Computed values

rVV10+SOC predicts that S2Se4Zr3 (No. 164) (+2% (0001) biaxial strain) has an E_strain of 8.029 meV per atom and an average in-plane normal stress (+ tensile, − compressive) of 2.489 GPa.
MACE-MPA-0 (machine-learned potential) predicts that HfNbRuZn (No. 139) (applied [001]–[110] shear of +2.25%) (remark: doubtful: it relaxed to a cell whose proportions differ from the given one's by over 8%) has an E_strain of 1.111 meV per atom and a τ_shear of 0.996 GPa.